Simulation summary

PBEsol gives Ti substituting for Y in YLuO3 (R-3) (1 in 6) a net spin moment of the cell of 1 μB and a largest spin moment on one atom of 0.658 μB.
r2SCAN+rVV10 predicts that La-site Ca in t-lanthanum vanadate (1 in every 6 substituted) has a net spin moment of the cell of 1 μB and a largest spin moment on one atom of 0.064 μB.
LDA predicts that C substituting for S (site 1 of 2) in 4H-ZnS (P63mc) (1 in 16) (remark: doubtful: the moment doesn't fit the electron count, so bands are partly filled on this k-mesh) has a net spin moment of the cell of 1.144 μB and a largest spin moment on one atom of 0.582 μB.
PBEsol predicts that S-site Co (site 3 of 3) in TiS3 (titanium trisulfide) (P21/m, No. 11) (1 in every 24 substituted) has a net spin moment of the cell of 1 μB and a largest spin moment on one atom of 1.645 μB.
LDA gives the neutral F vacancy (site 3 of 5) in AgBaF5 (P-1, No. 2) (28-site supercell) a net spin moment of the cell of 1 μB.
rVV10 predicts that the neutral Al vacancy (site 2 of 4) in Al4Ga4Se7S (P3m1, No. 156) (48-site supercell) (remark: doubtful: the moment doesn't fit the electron count, so bands are partly filled on this k-mesh) has a net spin moment of the cell of 0.625 μB and a largest spin moment on one atom of 0.038 μB.
r2SCAN+D4 gives a neutral Cs interstitial in CsGaH4 (Pnma) (48-atom cell) (remark: doubtful: the moment doesn't fit the electron count, so bands are partly filled on this k-mesh) a net spin moment of the cell of 0.751 μB and a largest spin moment on one atom of 0.029 μB.
r2SCAN+D4 gives C substituting for N (site 2 of 4) in In2AlN3 (R3) (1 in 24) a net spin moment of the cell of 1 μB and a largest spin moment on one atom of 0.328 μB.
PBEsol gives Zr-site Fe in c-zirconium(IV) nitride (1 in every 12 substituted) (remark: doubtful: the moment doesn't fit the electron count, so bands are partly filled on this k-mesh) a net spin moment of the cell of 4.14 μB and a largest spin moment on one atom of 2.981 μB.
PBEsol predicts that the neutral Ga vacancy in AlGa6InN8 (F-43m, No. 216) (32-site supercell) (remark: doubtful: the moment doesn't fit the electron count, so bands are partly filled on this k-mesh) has a net spin moment of the cell of 0.888 μB and a largest spin moment on one atom of 0.336 μB.
r2SCAN+D3(BJ) predicts that S-site As (site 2 of 3) in P2S5 (phosphorus pentasulfide) (C2/c, No. 15) (1 in every 40 substituted) has a net spin moment of the cell of 1 μB and a largest spin moment on one atom of 0.138 μB.
PBEsol gives a neutral Zn vacancy (site 5 of 5) in CdZn5SSe5 (Cm) (36-atom cell) (remark: doubtful) a net spin moment of the cell of 0.224 μB and a largest spin moment on one atom of 0.033 μB.
LDA predicts that a neutral Sn vacancy (site 2 of 2) in Ca9Sn3O2 (P-3m1) (28-atom cell) has a net spin moment of the cell of 0.001 μB and a largest spin moment on one atom of 0.001 μB.
PBEsol gives Zn-site P in wurtzite zinc telluride (P63mc, No. 186) (1 in every 18 substituted) a net spin moment of the cell of 1 μB and a largest spin moment on one atom of 0.414 μB.
WC predicts that V substituting for Cr in C40 CrSi2 (P6222) (1 in 9) (remark: doubtful: the moment doesn't fit the electron count, so bands are partly filled on this k-mesh) has a net spin moment of the cell of 0.702 μB and a largest spin moment on one atom of 0.156 μB.
PBEsol+D3(BJ) gives S-site P in Mg2OS (Pmmn, No. 59) (1 in every 8 substituted) a net spin moment of the cell of 0.999 μB and a largest spin moment on one atom of 0.254 μB.
r2SCAN+rVV10 gives the neutral Al vacancy (site 6 of 6) in Al6BP7 (R3m, No. 160) (56-site supercell) (remark: doubtful: the moment doesn't fit the electron count, so bands are partly filled on this k-mesh) a net spin moment of the cell of 1.147 μB and a largest spin moment on one atom of 0.185 μB.
r2SCAN predicts that Sb substituting for Pd in Rb2PdH4 (P42/mnm) (1 in 8) has a net spin moment of the cell of 1 μB and a largest spin moment on one atom of 0.082 μB.
optB88-vdW predicts that Bi-site Zr in tetragonal zircon BVO (1 in every 6 substituted) has a net spin moment of the cell of 0.998 μB and a largest spin moment on one atom of 0.186 μB.
SOGGA gives Mg-site Ru in chalcopyrite magnesium silicon phosphide (1 in every 10 substituted) a net spin moment of the cell of 1.999 μB and a largest spin moment on one atom of 0.833 μB.
r2SCAN+D3(BJ) predicts that O-site As in cubic double perovskite strontium aluminum niobate (1 in every 24 substituted) has a net spin moment of the cell of 1 μB and a largest spin moment on one atom of 0.324 μB.
PBEsol gives the neutral O vacancy in Gd2SrO4 (Fd-3m, No. 227) (28-site supercell) a net spin moment of the cell of 56 μB and a largest spin moment on one atom of 6.852 μB.
GAM predicts that the neutral La vacancy in CrLa3BeS7 (P63, No. 173) (24-site supercell) (remark: not the ground state) has a net spin moment of the cell of 7.056 μB and a largest spin moment on one atom of 3.019 μB.
PBEsol gives Pb-site Ge (site 2 of 2) in Pb2FeAcO6 (R3, No. 146) (1 in every 6 substituted) a net spin moment of the cell of 14.94 μB and a largest spin moment on one atom of 3.889 μB.